DFT results

Ag$_{5}$Al$_{4}$ (space group P$\bar{1}$), (1$\bar{1}$0) surface by r2SCAN => surface energy 0.97 J/m²
ScCoAl (space group Amm2) by r2SCAN => density 4.66 g/cm³, energy above competing phases 37 meV/atom, cohesive energy 4.56 eV/atom, states at Fermi level 0.58 per eV per atom
MnCu$_{8}$ (space group I4/mmm) by r2SCAN => magnetic moment 0.00 μB per atom
K$_{2}$Mo$_{9}$Se$_{9}$ (space group P6$_{3}$/m) by r2SCAN => magnetic moment 0.00 μB per atom